Simulation summary

cubic PbCuRh2 in Fm-3m; PBEsol; density of states within about 0.2 eV of the Fermi energy: 0.395 states/eV per atom; average band velocity magnitude at EF: 5.111 10⁵ m/s